Calculated properties

Q: What does HSE06 give for Be_i diffusion in monoclinic HfO2 (+2 charge state) (remark: this method missed its lab check)?
A: The [0 0 1] migration barrier is 0.60 eV.

Task: estimate the r2SCAN result for the (010) surface of ScB2C2 (Pbam) (ending in Sc over C and, on the other side, ending in BC over BC).
Answer: surface energy averaged over both terminations 3.35 J m⁻² and half the trace of the mean surface stress tensor (tensile positive) -1.6 N/m

Q: What does r2SCAN+U give for the (10-11) surface of Ba3NiSb2O9 (P63/mmc) (ending in BaO over half a plane of Ni and BaO, from the bulk band edges)?
A: The electron affinity (EA) is 1.28 eV.

Q: What does HSE06 give for a Si dopant on an Al site in alpha-Al2O3 (remark: some electrons of Si_Al(-3) may be the host's own; shallow levels aren't counted)?
A: The lowest stable charge state q_min is -3 e.

Task: estimate the r2SCAN result for a neutral missing Zn atom in ordered ZnSe0.5S0.5 (#156) (1b position, (x, y, z) = (1/3, 2/3, 0.48), Zn-rich chemical potential).
Answer: defect formation energy without geometry optimisation 3.98 eV and change in total magnetic moment 0.0 μB

Task: estimate the HSE06 result for a missing N atom paired with a B dopant on an Al site in AlN (remark: B_Al–v_N(-3) can rearrange into a lower defect; B_Al–v_N can rearrange into a lower defect).
Answer: E_bind (positive if bound) for B_Al⁰ + v_N⁻² + e⁻ ⇌ (B_Al-v_N)⁻³ 0.69 eV

Task: estimate the HSE06 result for C on Si's site next to S on O's site in alpha-quartz SiO2 (P3221) (remark: C_Si–S_O can rearrange into a lower defect; the host may rearrange around C_Si–S_O(+2)).
Answer: E_bind (positive if bound) for C_Si⁺¹ + S_O⁺¹ ⇌ (C_Si-S_O)⁺² 1.84 eV

Task: estimate the r2SCAN result for the (001) surface of GaAl3O6 (P-1) (ending in Al2O4 over GaAl, from the bulk band edges).
Answer: electron affinity (EA) 2.35 eV